Simulation summary

We ran transition-state theory on RPBE//r2SCAN+rVV10 on the ligand transfer O* + SiF4 → O-SiF3* + F*, which hands F to a top Mo atom (originally bonded to 6 O) on bare (010) face of alpha-phase MoO3 (lateral cell area of 1.29 nm²) (remark: not checked against measurements; a lower path may exist; the slab may be too thin) and found that its log10 of the gas-surface reaction rate per open site in s⁻¹ at 1 Torr and 150 °C, gas phase as the initial state is -23.0, its log10 of the gas-surface reaction rate per open site in s⁻¹ at 1 Torr and 250 °C, gas phase as the initial state is -18.4 and its log10 of the gas-surface reaction rate per open site in s⁻¹ at 1 Torr and 350 °C, gas phase as the initial state is -15.3.
We ran rev-vdW-DF2 on r2SCAN+rVV10 geometries on one Ti atom on free-standing graphene with a Stone-Wales defect (remark: the same calculation in r2SCAN+rVV10 missed its lab check) and found that its E_bind at the most favourable binding site, free-atom reference, positive when bound is 3.31 eV, its transition-state energy relative to the isolated atom, for passage through the sheet is -0.08 eV, its energy change from an adatom on the pristine sheet to the most stable site is -1.55 eV and its transition-state energy of through-layer migration, adatom on the pristine layer as reference is 1.69 eV.